Computed values

LAK on r2SCAN geometries predicts that an O atom (bonded to 1 In and 2 Ga at 1.84 to 2.14 Å) in amorphous InGaZnO4 (cooled at 270 K/ps) (defect-free, quenched sample 2) (remark: such values missed their lab check; a learned potential made the glass) has a NQCC C_Q for ¹⁷O of 4.54 MHz.